1. CH3CH2I adsorbed on Mo(110) already carrying 2.7 CH2CHCH2 adsorbates per square nanometre, supercell area of 1.12 nm²: rev-vdW-DF2 Bader charge on the adsorbate (net) -0.25 e, ΔWF on adsorption -0.26 eV, maximum harmonic vibrational wavenumber of the adsorbate 3069 cm^-1
2. 3C-SiC (F-43m), vacancy of Si, 3C polytype, charge -1, spin 3/2, about Td symmetry, nucleus: Si with 4 C at 1.88 to 1.89 Å, 3.58 Å from the atom with the most spin, mean of 6 alike: HSE06 hybrid DFT (remark: the isotropic part lacks core polarization) ²⁹Si isotropic hf coupling (Axx + Ayy + Azz)/3 0.48 MHz, silicon-29 dipolar hyperfine coupling constant (A∥ − A_iso)/2 -0.12 MHz
3. two-atom system of uncharged Os and Pb in free space, lowest-energy electronic solution found, vs. two non-interacting atoms: scalar-relativistic PBE0 (remark: not checked against measurements) interaction potential at an internuclear distance of 1 Å 362.5 eV, interaction potential at an internuclear distance of 1.1 Å 232.0 eV
4. 2H-AlN, As_N, ground-state configuration in each charge state: HSE06 hybrid DFT (remark: the spin is unsure; not checked against measurements) lowest principal value of the defect elastic dipole, q = +2, Fermi energy at the valence-band maximum (expansion positive) 13.5 eV, middle eigenvalue of the elastic dipole tensor, charge state +2, EF at the valence band maximum (positive for lattice expansion) 20.8 eV, largest principal elastic dipole component, q = +2, Fermi level referenced to and set at the VBM (positive sign for lattice dilation) 27.6 eV
5. a free-standing (-111) film of 6 cation layers cut from monoclinic (P21/c) HfO2, bare, doped with 1 Ce for Hf per 44 Å² cell, dopants in the second cation layer: one-shot HSE06 on r2SCAN+rVV10 orbitals and geometries (remark: not checked against measurements; the k-mesh can miss a band edge) E_vac − E_VBM at the surface closest to the dopants 7.59 eV, ionization potential on the side away from the dopants 7.60 eV, electron affinity (E_vac − EC), near-dopant face 3.08 eV, electron affinity χ on the far side of the film 3.09 eV, calculated Eg (counting any surface states) 4.51 eV
6. diamond cubic Si (Fd-3m, no. 227), nearest-neighbor C_i–H_i pair, ground-state configuration in each charge state: HSE06 hybrid DFT (+1/0) charge transition level above the VBM at -1.5% hydrostatic volume change 0.552 eV, (+1/0) charge transition level above the VBM at +1.5% hydrostatic volume change 0.583 eV, thermodynamic transition level +1/0 above the valence band edge for -2% biaxial strain on (001), in the most stable defect orientation 0.411 eV, thermodynamic transition level +1/0 above the valence band edge for +2% biaxial strain on (001), in the most stable defect orientation 0.404 eV, ε(+1/0) − E_VBM for the lowest-energy orientation under [110] uniaxial stress at -1% strain 0.481 eV, ε(+1/0) − E_VBM for the lowest-energy orientation under [110] uniaxial stress at +1% strain 0.537 eV
7. SiH4 adsorbed on Cu(100), with half a layer of Cl in fourfold hollows (c(2×2)), molecularly adsorbed at 0.99 per nm²: vdW-DF2 (remark: not checked against measurements) binding energy to the surface (negative if bound) -0.18 eV
8. zinc blende AlN with B on 12.5% of the cation sites and Y on 12.5% of the cation sites, stress-free, one quasi-random Al36B6Y6N48 cell: r2SCAN+rVV10 Q_Bader(Al), mean 2.48 e, Q_Bader(Y), mean 1.97 e, Q_Bader(B), mean 2.23 e, Q_Bader(N), mean -2.39 e
9. the aqueous cleavage of the Si-Si bond of SiH2(OH)-Si(GeH3)3 (a cluster model of SiGe) by water, 3 further explicit waters, in pure water, an alternative to the lowest path found, associative path: ωB97M-V/C-PCM//B3LYP-D4 (remark: this method missed its lab check) Gibbs free energy barrier at 25 °C (largest rise from the reactants or any preceding minimum) 104.9 kJ/mol
10. β-Si3N4 (P6_3/m, no. 176), Ga_Si, M_tot = 1 μ_B at q = 0, M_tot = 0 μ_B at q = -1: HSE06 + one-dimensional multiphonon theory (remark: from an extrapolated curve; near or past the s-wave limit, so it only shows fast capture; such values missed their lab check badly, and real capture can be far faster) direct multiphonon hole capture cross-section at 300 K, charge state -1 2.3e-13 cm², direct multiphonon hole capture cross-section at 150 K, charge state -1 4.8e-13 cm², direct multiphonon hole capture cross-section at 450 K, charge state -1 1.5e-13 cm², Cp (300 K, direct multiphonon capture, defect charge q = -1 before capture) 2.7e-06 cm³/s, thermal activation energy of σp near 300 K, hole capture by the defect in charge state -1 -0.03 eV
11. the reaction CHC* → CH* + C* on Ru(10-15): RPBE//rev-vdW-DF2 (remark: not checked against measurements) reaction energy for separately adsorbed reactants and products 0.22 eV
12. Pt(111), with a quarter layer of O in fcc hollows (2×2), etch step HF(g) → F (on 1 Pt) + H (on 1 O) (HF splitting its H-F bond, starting over Pt and O), 1.07 nm² supercell: rev-vdW-DF2//r2SCAN+rVV10 (remark: not checked against measurements; its electronic state is in doubt) intrinsic barrier from the adsorbed state 0.30 eV, transition-state energy relative to the separated reactants 0.09 eV, transition-state energy relative to the final state, ETS − EFS 0.15 eV, effective activation energy Ea,eff (largest uphill climb from any state to a later one) 0.30 eV
13. Hf–O bond scission in aqueous Hf(OH)3-OHf(OH)3, a molecular model of HfO2, by H2O with the aid of NH3, 3 more waters included explicitly, 1 mol dm⁻³ etchant, proceeds by hydrolysis: ωB97M-V/SMD//B3LYP-D4 (remark: this method missed its lab check; includes the metal's uptake of water; the metal may hold too few waters; forms with a further bridge, which can be much lower, were left out) G_rel of the reactant complex (RC) at 25 °C, with the infinitely separated reactants set to zero -129.0 kJ/mol, Gibbs energy of the activated complex for hafnium–oxygen bond rupture minus that of the isolated reactants at 25 °C -70.2 kJ/mol, relative free energy of the product complex (PC) at 25 °C, with the sum of the isolated reactants set to zero -73.1 kJ/mol
14. two-atom system of uncharged Ge and Pd in free space, lowest-energy electronic solution found, vs. two non-interacting atoms: scalar-relativistic Hartree-Fock (remark: not checked against measurements) interaction potential at an internuclear distance of 0.7 Å 675.4 eV, interaction potential at an internuclear distance of 0.8 Å 415.0 eV, interaction potential at an internuclear distance of 0.9 Å 261.7 eV, interaction potential at an internuclear distance of 1 Å 166.2 eV, interaction potential at an internuclear distance of 1.1 Å 104.0 eV, interaction potential at an internuclear distance of 1.2 Å 64.18 eV
15. gas-phase atomization of SiH to Si + H: ωB97M-V//ωB97X-D3(BJ) (remark: not checked against measurements) ΔE_diss(0 K) 3.10 eV
16. a-InGaZnO4 model prepared by cooling at 270 K/ps, Ga atom (bonded to 4 O at 1.80 to 1.91 Å), pristine, quenched model 4: LAK on r2SCAN geometries (remark: such values missed their lab check; a learned potential made the glass) ⁷¹Ga quadrupolar coupling constant C_Q 21.6 MHz
17. gas-phase reaction B(OMe)3 → BH(OMe)2 + HCHO: PBE0-D3(BJ) (remark: not checked against measurements) ΔH‡_298K for a single step 302.6 kJ/mol, one-step activation entropy at 298 K and 1 bar 2 J/(mol K)
18. amorphous In-Ga-Zn-O (In:Ga:Zn = 3:1:2), In atom (neighbours O at 2.07, 2.11, 2.15, 2.19, 2.28 and 2.54 Å; nearest metal Ga at 3.12 Å; 5.23 Å from the defect) at an O vacancy (charge +1; the missing O was bonded to 3 In; nearest metals In at 2.1 Å, In at 2.3 Å, In at 3.0 Å, Zn at 3.4 Å and Zn at 3.4 Å): LAK on r2SCAN geometries (remark: a learned potential made the glass; it may ionize in a larger cell; this form is never the stable one in HSE06) site-projected s spin magnetisation (PAW sphere) 0.003 electrons, atomic p spin population (PAW sphere) 0.000 electrons, l = 2 spin population in the atom's PAW augmentation sphere 0.000 electrons
19. lanthanum-doped ZrO2, monoclinic P21/c polymorph, 12.5% cation-site substitution, 3.12% of O sites vacant as compensation, unstressed, disorder represented by a single Zr28La4O62 quasirandom cell: HSE06 hybrid DFT (remark: not checked against measurements) calculated Eg (counting any defect levels) 5.19 eV
20. TiSi2 (Fddd, no. 70), migration of the chlorine interstitial, at rest Cl takes a site of Si and pushes that atom out, with a the shortest axis and c the longest: r2SCAN+rVV10 on rescaled r2SCAN geometries (remark: not checked against measurements; by separate channels that join only at a higher energy) diffusion barrier in the (010) plane without zero-point correction 1.28 eV, activation energy for migration in the (010) plane including r2SCAN zero-point energy 1.28 eV
21. pre-reaction complex of the gas-phase protolysis AlH(CH3)2 + N2H4 → AlH(NH2NH)(CH3) + CH4, singlet spin state: ωB97M-V//ωB97X-D3(BJ) (remark: not checked against measurements) ΔH_298 with respect to the isolated reactants -109.3 kJ/mol
22. CH3C overlayer on CoAl(110) with both Al and Co exposed, supercell area of 0.91 nm²: r2SCAN+rVV10//rev-vdW-DF2 (remark: not checked against measurements; the program warned about an electronic state; the slab's lower magnetic state isn't used) adsorbate formation energy averaged over the layer, 5.5 nm⁻², with chemical potentials set by CH4(g) and H2(g) 1.41 eV, adsorbate formation energy averaged over the layer, 6.6 nm⁻², with chemical potentials set by CH4(g) and H2(g) 1.53 eV, adsorbate formation energy averaged over the layer, 7.7 nm⁻², with chemical potentials set by CH4(g) and H2(g) 1.72 eV, adsorbate formation energy averaged over the layer, 8.8 nm⁻², with chemical potentials set by CH4(g) and H2(g) 1.88 eV
23. omega-WB2: rev-vdW-DF2 maximum phonon frequency without non-analytical term correction (NAC) 911 cm^-1, E_ZPE 0.087 eV per atom, vibrational entropy S_vib(298 K), per mol f.u. 44.9 J/(mol K)
24. amorphous In-Ga-Zn oxide (In:Ga:Zn = 2:1:3), In atom (bonded to 6 O; 3.59 Å from the defect) at interstitial H (charge -1; as H on metal; nearest metals Zn at 1.7 Å, In at 2.0 Å, Zn at 3.0 Å, In at 3.0 Å and Zn at 3.5 Å): r2SCAN meta-GGA (remark: not checked against measurements; a learned potential made the glass; usually not the lowest form at this charge; without the cell's charged background, about 0.2 eV higher per unit of positive charge; with the core hole its sign may differ) initial-state chemical shift of the In 1s binding energy from its mean in the defect-free film 0.24 eV, initial-state ΔBE(In 1s) vs. the same atom without the defect -0.04 eV
25. the reaction acac* → CH3CCHC(CH3)O* + O* on Al-terminated RuAl(100), acac: acetylacetonate: harmonic transition-state theory on RPBE//rev-vdW-DF2 log10 of the rate constant of the forward reaction in s⁻¹ at 200 °C 6.8, log10 of the rate constant of the forward reaction in s⁻¹ at 300 °C 8.0, log10 of the rate constant of the forward reaction in s⁻¹ at 400 °C 8.8, log10 kb (s⁻¹ per site, unit coverages) at 300 °C 5.4
26. bare wurtzite ZnO(10-10), O atom (in ClMoO2; bonded to Mo, and to Zn of the surface) of the adsorbed product of the step MoO2Cl2 → MoO2Cl* + Cl*, coverage 0.75 per nm²: r2SCAN ΔSCF on r2SCAN+rVV10 geometries (remark: its lab check passed, but had no case like this; the product may have lower forms) O 1s XPS shift due to initial-state effects, measured from the substrate's own peak 0.92 eV
27. bare NiSi(010), in the setting Pnma, whose b is the shortest axis, F atom (bonded to Si of the surface) of reacted SiF4 (split into F3Si (on Si) and F (on Si)), coverage 0.89 per nm²: r2SCAN+rVV10 (remark: the thin slab distorts; the surface is metastable, as it has a lower form; other products may be lower) adsorbate–surface F–Si bond length 1.61 Å, height above the topmost non-hydrogen atom of the adsorbate-free surface 1.6 Å
28. amorphous In-Ga-Zn-O (In:Ga:Zn = 1:2:1), O atom (neighbours Ga at 1.85 Å (which has 4 O), Ga at 1.99 Å (5 O), In at 2.24 Å (6 O), In at 2.47 Å (6 O); 2.54 Å from the defect) at an O vacancy (charge +2; the missing O was bonded to 1 In and 2 Ga; nearest metals Ga at 2.1 Å, In at 2.4 Å, Ga at 2.5 Å, Ga at 3.2 Å and Ga at 3.4 Å), 1 eV smearing, energy calibration from the experimental ZnO peak position: r2SCAN with half a core hole (remark: such values missed their lab check; a learned potential made the glass) leading-edge position of the O K-edge XAS at σ_abs = 0.25 Mb 532.27 eV, normalized first moment of the O K-edge XAS spectrum over 528–548 eV 538.80 eV, energy of the 1st of 3 peaks in the oxygen K-edge X-ray absorption spectrum 534.4 eV, E_peak (O K-edge XAS, 2nd of 3 peaks) 540.1 eV, O K-edge photoabsorption peak location (no. 3 of 3) 546.3 eV
29. TiClBr2⁻ + Cl dissociation channel of isolated TiCl2Br2⁻: ωB97M-V//ωB97X-D3(BJ) (remark: not checked against measurements; unsure, as CCSD(T) disagrees) dissociation energy at 0 K 4.44 eV
30. amorphous In-Zn-O with In:Zn = 1:3, Zn atom (bonded to 4 O; 3.27 Å from the defect) at interstitial H (charge +1; as a hydroxyl; nearest metals Zn at 2.3 Å, In at 2.5 Å, Zn at 2.7 Å, Zn at 2.7 Å and Zn at 2.8 Å): r2SCAN meta-GGA (remark: such values missed their lab check; a learned potential made the glass; includes a lasting rearrangement of the glass) ⁶⁷Zn NQCC (C_Q) 26.8 MHz, EFG asymmetry parameter η 0.85
31. densified form of amorphous SiO2, one Cl2 molecule, static geometry at the minimum-energy site of one simulation cell, centre 2.53 Å from the closest atom of the guest-free glass, closest contact Cl···O = 2.89 Å: r2SCAN+rVV10 (remark: the glass is a bond-switching model; for the intact gas, which may also react with the glass) harmonic vibrational frequency of the guest's highest mode with the glass atoms frozen 560 cm^-1, 2nd largest harmonic wavenumber of the guest species with the host immobilized 160 cm^-1, 3rd highest harmonic frequency of the guest (host atoms fixed) 130 cm^-1, 4th highest harmonic vibrational wavenumber of the guest in the rigid glass 110 cm^-1, 5th highest harmonic vibrational wavenumber of the guest in the rigid glass 90 cm^-1, 6th highest harmonic vibrational wavenumber of the guest in the rigid glass 80 cm^-1
32. F⁻ formation from gas-phase YF by electron attachment with loss of atomic Y: PBE0-D3(BJ)//ωB97X-D3(BJ) (remark: not checked against measurements; an atom's spin-orbit lowering may be too small) thermodynamic threshold energy at 0 K 3.47 eV